First-principles data

CoSi2 (cobalt disilicide), {100}-microfaceted close-packed step (A step) on the (111) surface, unreconstructed fluorite lattice, single-height step modelled by a stepped (112) surface, terraces 8.7 Å across capped by a whole Si-Co-Si triple layer, third most favourable edge in PBEsol with chemical potentials halfway between their limits, 4-coordinate Co as the most undercoordinated atom, 1 Si atom missing per repeat compared with the bulk and terraces | DFT-PBEsol | lowering of the step energy by relaxation (per period) 147 meV | number of missing neighbours per period (within 2.76 Å, beyond the terraces') 2.67 | step period 3.76 Å | step height 3.07 Å
Ru (ruthenium metal) (space group P63/mmc), [-12-10]-oriented step edge, as found on vicinal surfaces inclined toward (0001), on the (10-11) face, vicinal surface: (30-34), unreconstructed, step height: one layer, terrace width: 15.6 Å, terrace termination: short d12, edge termination: lowest PBEsol energy, min. CN: 7 (Ru) | DFT-PBEsol | lowering of the step energy by relaxation (per period) 78 meV | number of missing neighbours per period (within 3.15 Å, beyond the terraces') 1.38 | step period 2.69 Å | step height 2.04 Å